First-principles data

[r2SCAN+U linear response, Monte Carlo] FeMnLa2O6 in P-1, triclinic, transition: Curie: Curie temperature from linear response = 299 K
[r2SCAN linear response, Monte Carlo] FeCuNa3O4 in C2221, orthorhombic, transition: Curie: Curie temperature from linear response = 295 K
[PBE linear response, Monte Carlo] Al4FeW in F222, orthorhombic, transition: Curie: Curie temperature from linear response = 779 K
[r2SCAN linear response, Monte Carlo] FeCoCsO4 in I-4, tetragonal, transition: Curie: Curie temperature from linear response = 1578 K
[r2SCAN linear response, Monte Carlo] B2 MnNi in Pm-3m, transition: Curie: Curie temperature from linear response = 1025 K
[PBE linear response, Monte Carlo] antiperovskite PdCo3N, transition: Curie: Curie temperature from linear response = 835 K
[r2SCAN linear response, Monte Carlo] Ni4Fe3As4 in I-42m, tetragonal, transition: Curie: Curie temperature from linear response = 672 K
[r2SCAN linear response, Monte Carlo] NbV2O6 in P42/mnm, transition: Curie: Curie temperature from linear response = 370 K
[PBE linear response, Monte Carlo] Mn2Ni5Pd in I4/mmm, transition: Curie: Curie temperature from linear response = 729 K
[PBE linear response, Monte Carlo] FeCu2O4 in I41/amd, tetragonal, transition: Curie: Curie temperature from linear response = 1060 K
[PBE linear response, Monte Carlo] AlAuMnLi in F-43m, cubic, transition: Curie: Curie temperature from linear response = 856 K
[r2SCAN linear response, Monte Carlo] RuCrSr2O6 in P63mc, hexagonal, transition: Curie: Curie temperature from linear response = 674 K
[r2SCAN linear response, Monte Carlo] FeCoCs3O5 in Pm, monoclinic, transition: Curie: Curie temperature from linear response = 541 K
[PBE+U linear response, Monte Carlo] VTaO4 in I41md, tetragonal, transition: Curie: Curie temperature from linear response = 65 K
[PBE linear response, Monte Carlo] Ni2MnVSb2 in P-4m2, tetragonal, transition: Curie: Curie temperature from linear response = 627 K
[PBE+U linear response, Monte Carlo] La2CuRhO6 in R-3, transition: Curie: Curie temperature from linear response = 291 K
[r2SCAN linear response, Monte Carlo] PdCoK2F6 in P-1, triclinic, transition: Curie: Curie temperature from linear response = 417 K
[PBE linear response, Monte Carlo] Co4Fe3As in Im-3m, cubic, transition: Curie: Curie temperature from linear response = 1395 K
[PBE+U linear response, Monte Carlo] Cr2Ag3F12 in P-3, trigonal, transition: Curie: Curie temperature from linear response = 224 K
[r2SCAN linear response, Monte Carlo] Fe3Ni in R-3m, transition: Curie: Curie temperature from linear response = 1773 K
[PBE+U linear response, Monte Carlo] V3MnO6 in P1, triclinic, transition: Curie: Curie temperature from linear response = 169 K
[r2SCAN linear response, Monte Carlo] CuFe3O6 in R3, transition: Curie: Curie temperature from linear response = 991 K
[PBE linear response, Monte Carlo] MnFeBeB in Pmc21, transition: Curie: Curie temperature from linear response = 1203 K
[r2SCAN linear response, Monte Carlo] ZnRh2Fe in Fm-3m, cubic, transition: Curie: Curie temperature from linear response = 1009 K